Calculated properties

## rhombohedral Sr2SSe (No. 166)
r²SCAN results
mean atomic volume: 29.2 Å³ per atom

## monoclinic OsMgO4 (No. 13)
r2SCAN+rVV10 results
E_f: -1.73 eV/atom

## rhombohedral Al3PdZr2 (No. 166)
r2SCAN+D3(BJ) results
E_f: -0.76 eV/atom

## tetragonal NiFeHfSi2 (No. 119), -1.6% uniaxial strain along [001]
r2SCAN+SOC results
DOS near EF (about ±0.2 eV): 0.513 states/eV per atom
strain energy per atom: 3.220 meV atom⁻¹
uniaxial stress (+ tensile, − compressive): -4.437 GPa

## monoclinic Ga2InBN4 (No. 6)
revTPSS results
theoretical lowest direct bandgap: 0.939 eV

## rhombohedral Al4InSb5 (No. 160)
PET-OMat-S (machine-learned potential) results
lowest zone-center optical phonon frequency (negative if imaginary): 29.07 cm⁻¹
average κL at 300 K: 12.95 W/mK
lattice thermal conductivity perpendicular to the c axis at 300 K: 15.44 W/mK
κL along the c axis at 300 K: 7.956 W/mK
directionally averaged lattice thermal conductivity at 300 K without isotope scattering: 13.13 W/mK

## tetragonal InTi3 (No. 139)
LDA (VWN) results
DOS near EF (about ±0.2 eV): 1.013 states/eV per atom
average Fermi velocity: 2.320 10⁵ m/s

## monoclinic In2RbCsI6 (No. 8), on the lattice of CsRbIn2Br6
GGA-PBEsol results
remark: without LO-TO splitting
highest Γ-point phonon frequency: 208 cm⁻¹